We ran harmonic transition-state theory on RPBE//rev-vdW-DF2 on the dissociation of adsorbed SiHBr into adsorbed SiH and Br on W(110) and found that its log10 k_fwd (s⁻¹) at 200 °C is 6.4, its log10 k_fwd (s⁻¹) at 300 °C is 7.4, its log10 k_fwd (s⁻¹) at 400 °C is 8.2 and its log10(k_rev/s⁻¹) at 300 °C, per site at unit coverages is 1.4.
We ran harmonic transition-state theory on RPBE//rev-vdW-DF2 on the surface reaction Ir(cyclo[CCHCHCHCH])(cod)(ads) → Ir(cod)(ads) + cyclo[CCHCHCHCH](ads) on Ir(111) (cod: 1,5-cyclooctadiene) (remark: the saddle has no imaginary mode on a rigid slab) and found that its log10 k_fwd (s⁻¹) at 200 °C is 8.7, its log10 k_fwd (s⁻¹) at 300 °C is 9.6, its log10 k_fwd (s⁻¹) at 400 °C is 10.1 and its log10(k_rev/s⁻¹) at 300 °C, per site at unit coverages is 11.3.
We ran harmonic transition-state theory on rev-vdW-DF2 on the reaction Ti(N(CH3)2)3(NH2)(Cp)* → Ti(HN(CH3)2)(N(CH3)2)2Cp(NH)* on N/Ti-terminated TiN(100) (remark: this method missed its lab check on barriers; further bonds break past the saddle) and found that its log10 k_fwd (s⁻¹) at 200 °C is 3.8, its log10 k_fwd (s⁻¹) at 300 °C is 5.9, its log10 k_fwd (s⁻¹) at 400 °C is 7.4 and its base-10 logarithm of the reverse reaction rate constant in s⁻¹ at 300 °C is -2.8.
We ran harmonic transition-state theory on rev-vdW-DF2 on the reaction Co(CH3C(O)CHC(CH2)O)* → Co* + CH3C(O)CHC(CH2)O* on Si-terminated CoSi2(111) (remark: this method missed its lab check on barriers; the saddle has no imaginary mode on a rigid slab; the surface itself rearranges; the barrier may be too low, as DFT didn't follow the whole path) and found that its log10 k_fwd (s⁻¹) at 200 °C is 5.7, its log10 k_fwd (s⁻¹) at 300 °C is 6.8, its log10 k_fwd (s⁻¹) at 400 °C is 7.5 and its log10(k_rev/s⁻¹) at 300 °C, per site at unit coverages is 5.2.
We ran harmonic transition-state theory on r2SCAN+rVV10//rev-vdW-DF2 on the dissociation of adsorbed RuO(CH2CHCH2) into adsorbed Ru(CH2CHCH2) and O on Ru(0001) (remark: the same calculation in rev-vdW-DF2 missed its lab check on barriers) and found that its log10 k_fwd (s⁻¹) at 200 °C is 8.2, its log10 k_fwd (s⁻¹) at 300 °C is 9.2, its log10 k_fwd (s⁻¹) at 400 °C is 9.8 and its log10(k_rev/s⁻¹) at 300 °C, per site at unit coverages is 6.4.
When the reaction (Cp)* → cyclo[CCHCHCHCH]* + H* on N-terminated ε-TaN(10-11) is calculated with harmonic transition-state theory on r2SCAN+rVV10//rev-vdW-DF2 (remark: the same calculation in rev-vdW-DF2 missed its lab check on barriers), the log10 k_fwd (s⁻¹) at 200 °C is 5.5, the log10 k_fwd (s⁻¹) at 300 °C is 6.9, the log10 k_fwd (s⁻¹) at 400 °C is 7.9 and the log10(k_rev/s⁻¹) at 300 °C, per site at unit coverages is -0.1.
When the elementary step *AlH3Cl + *MoO2Cl → *MoHO2Cl + *AlH2Cl on the Mo(110) surface is calculated with harmonic transition-state theory on RPBE//rev-vdW-DF2 (remark: a bond is so stretched that an adsorbate may be little more than its pieces; the barrier may be far too high, as the path may not begin at the reactant's lowest pose; the path may not begin at the reactant's pose; only an estimate, as no saddle converged), the lg(k_f/s⁻¹) at 200 °C, site-normalised, unit coverages is 2.4, the lg(k_f/s⁻¹) at 300 °C, site-normalised, unit coverages is 4.2 and the lg(k_f/s⁻¹) at 400 °C, site-normalised, unit coverages is 5.5.
When the reaction Ni(Me-amd)* → Ni* + Me-amd* on Ni-terminated δ-Ni2Si(100) (axes b < a < c) (Me-amd: N,N'-dimethylacetamidinate) is calculated with harmonic transition-state theory on optB88-vdW//rev-vdW-DF2 (remark: the same calculation in rev-vdW-DF2 missed its lab check on barriers), the log10 k_fwd (s⁻¹) at 200 °C is 9.2, the log10 k_fwd (s⁻¹) at 300 °C is 9.8, the log10 k_fwd (s⁻¹) at 400 °C is 10.3 and the log10(k_rev/s⁻¹) at 300 °C, per site at unit coverages is 10.0.
We ran harmonic transition-state theory on rev-vdW-DF2 on loss of one H atom from adsorbed C2H5 to the surface, forming CH3CH* and H*, on Al-terminated Al3Ta(110) (remark: this method missed its lab check on barriers) and found that its log10 k_fwd (s⁻¹) at 200 °C is -2.9, its log10 k_fwd (s⁻¹) at 300 °C is -0.2, its log10 k_fwd (s⁻¹) at 400 °C is 1.6 and its log10(k_rev/s⁻¹) at 300 °C, per site at unit coverages is 4.6.
We ran harmonic transition-state theory on RPBE//rev-vdW-DF2 on *CH3CCHCCH2 → *CH2CCHCCH2 + *H on the Ni/Si-terminated NiSi(111) facet and found that its log10 k_fwd (s⁻¹) at 200 °C is 1.1, its log10 k_fwd (s⁻¹) at 300 °C is 3.2, its log10 k_fwd (s⁻¹) at 400 °C is 4.6 and its log10(k_rev/s⁻¹) at 300 °C, per site at unit coverages is 2.9.
We ran harmonic transition-state theory on optB88-vdW//rev-vdW-DF2 on dissociation of adsorbed Al(C2H5)3Cl into Al(C2H5)3* and Cl* on Al-terminated θ-CuAl2(001) (remark: the same calculation in rev-vdW-DF2 missed its lab check on barriers; the saddle is mainly another motion than the bond's breaking) and found that its log10 k_fwd (s⁻¹) at 200 °C is 7.6, its log10 k_fwd (s⁻¹) at 300 °C is 8.4, its log10 k_fwd (s⁻¹) at 400 °C is 9.0 and its log10(k_rev/s⁻¹) at 300 °C, per site at unit coverages is 8.0.
When cyclo[C(CHCH3)CHCHCHCH]* + O* → cyclo[C(CHCH2)CHCHCHCH]* + OH* on Rh(111) is calculated with harmonic transition-state theory on rev-vdW-DF2 (remark: this method missed its lab check on barriers), the lg(k_f/s⁻¹) at 200 °C, site-normalised, unit coverages is 0.0, the lg(k_f/s⁻¹) at 300 °C, site-normalised, unit coverages is 2.2, the lg(k_f/s⁻¹) at 400 °C, site-normalised, unit coverages is 3.8 and the log10(k_rev/s⁻¹) at 300 °C, per site at unit coverages is 3.3.
When the surface reaction Mo((CH3)3CN)(ads) → Mo(ads) + (CH3)3CN(ads) on Mo3Si(110) (Si termination) is calculated with harmonic transition-state theory on RPBE//rev-vdW-DF2, the log10 k_fwd (s⁻¹) at 200 °C is 0.5, the log10 k_fwd (s⁻¹) at 300 °C is 2.7, the log10 k_fwd (s⁻¹) at 400 °C is 4.2 and the log10(k_rev/s⁻¹) at 300 °C, per site at unit coverages is 6.3.
We ran harmonic transition-state theory on optB88-vdW//rev-vdW-DF2 on the reaction Ti(cyclo[CCHCHCHCH])(Cp)* → Ti(Cp)* + cyclo[CCHCHCHCH]* on Si-terminated C54-TiSi2(111) (remark: the same calculation in rev-vdW-DF2 missed its lab check on barriers) and found that its log10 k_fwd (s⁻¹) at 200 °C is 3.0, its log10 k_fwd (s⁻¹) at 300 °C is 4.9 and its log10 k_fwd (s⁻¹) at 400 °C is 6.3.
We ran harmonic transition-state theory on rev-vdW-DF2 on the surface reaction SiBr3CH3_ads → SiBr3_ads + CH3_ads on TaSi2(10-12), Si termination (remark: this method missed its lab check on barriers; only an estimate, as no saddle converged; further bonds break past the saddle) and found that its log10 k_fwd (s⁻¹) at 200 °C is -1.2, its log10 k_fwd (s⁻¹) at 300 °C is 1.4, its log10 k_fwd (s⁻¹) at 400 °C is 3.1, its log10(k_rev/s⁻¹) at 300 °C, per site at unit coverages is -4.4 and its reactive sticking coefficient at 300 °C (log10) is -11.4.
When the surface reaction CuI(ads) + B(ads) → Cu(ads) + BI(ads) on Cu(111) is calculated with harmonic transition-state theory on RPBE//rev-vdW-DF2 (remark: the saddle is only one stage's, and another may be higher; a lower minimum lies just before the saddle; DFT didn't follow the whole path), the lg(k_f/s⁻¹) at 200 °C, site-normalised, unit coverages is 13.0, the lg(k_f/s⁻¹) at 300 °C, site-normalised, unit coverages is 13.1 and the lg(k_f/s⁻¹) at 400 °C, site-normalised, unit coverages is 13.1.